Simulation summary

Within r2SCAN, the Ca-Mg-Pt-Ga compound CaMgPt2Ga4 [Amm2] is found to have an electrons per atom (filled shells, Pt 5d) of 9.1, a band centre from the Fermi level (filled shells, Pt 5d) of -3.82 eV, an electrons per atom (filled shells, Ga 4s) of 1.2, a band centre from the Fermi level (filled shells, Ga 4s) of -6.57 eV, an electrons per atom (filled shells, Ga 4p) of 2.4 and a band centre from the Fermi level (filled shells, Ga 4p) of -3.39 eV. Y8NTe4S3 [R-3m] was studied in r2SCAN, where its electrons per atom (filled shells, Te 5p) equals 4.6, its band centre from the Fermi level (filled shells, Te 5p) equals -3.92 eV, its electrons per atom (filled shells, S 3p) equals 4.6 and its band centre from the Fermi level (filled shells, S 3p) equals -5.58 eV. the strontium platinum germanide SrPt3Ge2 [P63/mmc] was studied in r2SCAN, where its electrons per atom (filled shells, Pt 5d) equals 9.0, its band centre from the Fermi level (filled shells, Pt 5d) equals -3.66 eV, its electrons per atom (filled shells, Ge 4s) equals 1.5, its band centre from the Fermi level (filled shells, Ge 4s) equals -9.28 eV, its electrons per atom (filled shells, Ge 4p) equals 3.0 and its band centre from the Fermi level (filled shells, Ge 4p) equals -3.92 eV. Ti3Ru4Zn [R-3m] was studied in r2SCAN, where its electrons per atom (filled shells, Ti 3d) equals 2.8, its band centre from the Fermi level (filled shells, Ti 3d) equals -2.32 eV, its electrons per atom (filled shells, Ru 4d) equals 7.5, its band centre from the Fermi level (filled shells, Ru 4d) equals -2.38 eV, its electrons per atom (filled shells, Zn 3d) equals 9.9 and its band centre from the Fermi level (filled shells, Zn 3d) equals -6.89 eV. melilite-type MgEu2Si2O7 was studied in r2SCAN, where its electrons per atom (filled shells, Eu 5d) equals 0.8, its band centre from the valence band top (filled shells, Eu 5d) equals -6.81 eV, its electrons per atom (filled shells, Eu 4f) equals 7.0, its band centre from the valence band top (filled shells, Eu 4f) equals -0.08 eV, its electrons per atom (filled shells, Si 3p) equals 0.8 and its band centre from the valence band top (filled shells, Si 3p) equals -8.20 eV. the cesium silver cerium bromide CsAgCeBr6 [P-31c] was studied in r²SCAN+rVV10, where its electrons per atom (filled shells, Cs 5p) equals 6.0, its band centre from the valence band top (filled shells, Cs 5p) equals -7.26 eV, its electrons per atom (filled shells, Ag 4d) equals 9.9, its band centre from the valence band top (filled shells, Ag 4d) equals -2.00 eV, its electrons per atom (filled shells, Ce 5d) equals 2.0 and its electrons per atom (filled shells, Ce 4f) equals 1.0. Within r2SCAN, the barium beryllium plutonium nitride BaBePuN3 [P21/m] is found to have an electrons per atom (filled shells, N 2p) of 4.0 and a band centre from the Fermi level (filled shells, N 2p) of -2.84 eV. the Ca-Cu-In compound Ca4CuIn3 [P4/mmm] was studied in r2SCAN, where its electrons per atom (filled shells, Cu 3d) equals 9.9, its band centre from the Fermi level (filled shells, Cu 3d) equals -2.54 eV, its electrons per atom (filled shells, In 5s) equals 1.6, its band centre from the Fermi level (filled shells, In 5s) equals -5.27 eV, its electrons per atom (filled shells, In 5p) equals 2.8 and its band centre from the Fermi level (filled shells, In 5p) equals -1.57 eV.